PBEsol gives FeB-type titanium monoboride (under biaxial strain of -2.4% in the (010) plane) a density of electronic states g(E) within roughly 0.2 eV on either side of the Fermi level of 0.488 states/eV per atom, a ΔE vs. the undeformed cell of 21.42 meV per atom and an avg. in-plane stress (+ = tension) of -14.22 GPa.

HSE06 gives triclinic Ag4SiGeS6 (P1) (-2% uniaxial deformation along [100]) a theoretical minimum vertical band gap of 2.123 eV.

BEEF-vdW predicts that hexagonal Fe3Cu (P63/mmc) (remark: doubtful: it includes the strain energy of another functional's geometry) has a ΔHf of 0.23 eV per atom.

r2SCAN predicts that tetragonal MnCo2Tl3 (P4/mmm) has a V/N of 18.2 Å³/atom.

r2SCAN predicts that hexagonal Mn3Ge (P63/mmc) (under an applied pressure of 12 GPa) has a theoretical band-gap energy of 0.00 eV. In experiments on Mn3Ge (phase not stated) at ambient pressure, the band gap is 0 eV (a metal, no gap).

PBEsol gives V3Ta4 (R-3) a density of electronic states g(E) within roughly 0.4 eV on either side of the Fermi level of 1.515 states/eV per atom.

PET-OMat-S (machine-learned potential) gives tetragonal V3IrRh (I4mm) a V/N of 13.8 Å³/atom.

rVV10 gives monoclinic ZrMoSe4 (Cm) a ΔHf of -0.79 eV per atom.